{"formula": "loss of one O atom from adsorbed HCOOH to the Ir(111) surface, leaving CHOH* and O*, at a PF3 precoverage of 2.9 per nm²", "case": "slab area 1.03 × 10⁻¹⁴ cm² per cell", "xc": "optB88-vdW//rev-vdW-DF2", "remark": "the same calculation in rev-vdW-DF2 missed its lab check on clean surfaces' barriers", "activation barrier from the adsorbed reactant [eV]": 1.00, "reverse activation barrier from the separately adsorbed products [eV]": 0.75, "energy of the transition state less that on the clean surface, both relative to the gas [eV]": 0.02}